Calculated properties

Tl5Cd2Cl12 (space group C2/m) was studied in HSE06 hybrid DFT, where its largest absolute integrated magnetization in any Tl atomic sphere equals 0.16 μB.

Within HSE06 hybrid DFT, Na6CuCl8 (space group I4/mmm) is found to have a largest absolute integrated magnetization in any Cu atomic sphere of 0.71 μB.